monoclinic Al3Te2Se2 (C2/m, No. 12)
functional: r²SCAN
density of states N(E) averaged over approximately EF ± 0.2 eV: 0.214 states/eV per atom
arithmetic mean of the Voigt and Reuss shear moduli: 31.74 GPa
Young's modulus (Voigt–Reuss–Hill average): 78.69 GPa
VRH Poisson's ratio: 0.239
polycrystalline longitudinal sound velocity: 4.327 km s⁻¹
aggregate shear-wave velocity VS: 2.532 km s⁻¹

cubic La2CaO4 (Fd-3m, No. 227)
functional: SevenNet-0 (machine-learned potential)
atomic volume: 18.8 Å3/atom

hexagonal Ti2Se (P63/mmc, No. 194)
functional: LDA
density of states N(E) averaged over approximately EF ± 0.2 eV: 0.587 states/eV per atom

tetragonal ZrHfGe2As2 (P4mm, No. 99)
functional: r²SCAN
atomic volume: 18.7 Å3/atom

hexagonal-diamond Ge, +3% [0001]/[1-100] shear strain
functional: Tersoff (force field)
strain-induced change in total energy: 3.395 meV atom⁻¹
stress in shear: 1.596 GPa

Ge6SSe3Te2 (P3m1), +2% biaxial strain in the (0001) plane
functional: HSE06
a: 4.068 Å
lattice parameter c: 20.53 Å
ρ_calc: 5.419 g/cm^3
average nearest-neighbour interatomic distance: 2.708 Å
shortest Ge nearest-neighbour distance: 2.609 Å
perpendicular strain ε⊥ along the (0001) normal: -2.332 %

rhombohedral InPt6 (R-3, No. 148)
functional: r²SCAN
atomic volume: 16.1 Å3/atom

tetragonal GaCoRhTi (I-4m2, No. 119)
functional: PBEsol
magnetic moment: 0.00 μB per atom

Au2ScAsSe4 (I-4)
functional: HSE06
formation enthalpy: -0.42 eV/atom

tetragonal AlMn4 (I4/m, No. 87)
functional: PET-OMat-S (machine-learned potential)
c44: 138.5 GPa
VRH Poisson's ratio: 0.283
polycrystalline longitudinal sound velocity: 6.614 km s⁻¹
aggregate shear-wave velocity VS: 3.636 km s⁻¹
Debye temperature from elastic constants: 538.2 K

cubic MnLa3Mg (Pm-3m, No. 221)
functional: PBEsol
atomic volume: 28.7 Å3/atom

BaPbHgO2Cl2 (Cm), on the lattice of BaPbHgO2Br2
functional: HLE17
remark: doubtful
hole effective mass (harmonic mean over directions): 3.121 mₑ